* HfSnS4 (Imma), (110) surface, 5.2 Å film: PET-OMAD-S (machine-learned potential) surface energy σ 0.44 J/m²